AlMnSi2 in No. 63 was studied in DFT (r2SCAN), where its volume per atom equals 12.7 Å3/atom.
Ga9W in No. 123 was studied in DFT (r2SCAN), where its heat of formation equals 0.17 eV/atom.
Within DFT (r2SCAN), Ti2MnFeRu4 in P4/mmm is found to have a magnetic moment per atom of 0.93 Bohr magnetons per atom.
Within DFT (r2SCAN), GaCo2B in No. 187 is found to have a heat of formation of -0.06 eV/atom.
Within DFT (r2SCAN), Zr2SiN4 in P212121 is found to have a heat of formation of -1.60 eV/atom.
NaSrGeNbO6 in R3 was studied in DFT (r2SCAN), where its crystal density equals 5.39 g cm⁻³, its formation energy with respect to competing phases equals 25 meV atom⁻¹ and its E_coh per atom equals 5.63 eV/atom.
MnLaSrSbO6 in No. 7 was studied in r²SCAN+U, where its K_0 equals 143 GPa.
Within r²SCAN+rVV10, GdBrCl in No. 186 is found to have a calculated bandgap of 0.88 eV.
AgCu2AsO4 in P-421c was studied in r²SCAN+rVV10, where its magnetic moment per atom equals 0.00 Bohr magnetons per atom.
Within vdW-DF3-opt2, Nb3Ti2Se6 in No. 193 is found to have a crystal density of 6.91 g cm⁻³, a formation energy with respect to competing phases of 62 meV atom⁻¹ and a total DOS at the Fermi energy of 0.45 per eV per atom.
BiK18P5 in No. 8 was studied in r²SCAN+rVV10, where its crystal density equals 2.07 g cm⁻³, its formation energy with respect to competing phases equals 8 meV atom⁻¹ and its E_coh per atom equals 1.92 eV/atom.
Within DFT (r2SCAN), Al3Co2FeMn in No. 107 is found to have a volume per atom of 11.8 Å3/atom.
Within DFT (r2SCAN), Fe6Mn3Ni14Si7O40 in No. 8 is found to have a crystal density of 5.26 g cm⁻³, a formation energy with respect to competing phases of 37 meV atom⁻¹ and an E_coh per atom of 5.45 eV/atom.
YCoGaTe5 in P-1 was studied in r²SCAN+rVV10, where its heat of formation equals -0.62 eV/atom.
Within diffusion Monte Carlo on cohesion (with LDA's fixed nodes, against r²SCAN), Li2KCs2I5 in No. 62 is found to have a DMC correction to E_coh of 0.11 eV/atom.
RhOF in No. 62 was studied in DFT (r2SCAN), where its crystal density equals 6.30 g cm⁻³, its formation energy with respect to competing phases equals 83 meV atom⁻¹ and its E_coh per atom equals 4.27 eV/atom.